First-principles data

* La2Zr2O7 (lanthanum zirconium oxide) (No. 227), (211) face: band alignment (HSE06, as a correction to r2SCAN) barrier for electrons from InP by HSE06 3.50 eV, barrier for holes from InP by HSE06 0.80 eV, limiting barrier from InP by HSE06 at the most stable face 0.80 eV
* LaTaO4 (lanthanum orthotantalate) (No. 15), (010) face, against: InP: band alignment (HSE06, as a correction to r2SCAN) barrier for electrons from InP by HSE06 1.96 eV, barrier for holes from InP by HSE06 2.34 eV, limiting barrier from InP by HSE06 at the most stable face 1.96 eV